DFT results

We ran MACE-MPA-0 (machine-learned potential) on the (110) Ca$_2$SrPBi surface in P4/mmm (9.2 Å slab) and found that its surface formation energy is 0.4 J m-2.
When the (001) rutile hafnium dioxide surface (4.8 Å slab) is calculated with HSE06@PBE, the ionization potential (IP) is 5.9 eV.